Computed values

At the r²SCAN+rVV10 level, a surface Mo atom (bonded to 10 Mo, and to F of the adsorbate; 0.1 Å above the adsorbate-free surface's top heavy atom) beside intact adsorbed CH3F on clean Mo(110) surface (coverage 0.89 per nm²) shows a minimum bond distance r_min(Mo–Mo) of 2.70 Å, a largest bonded Mo–Mo distance of 3.16 Å and a surface–adsorbate Mo–F bond length of 2.37 Å.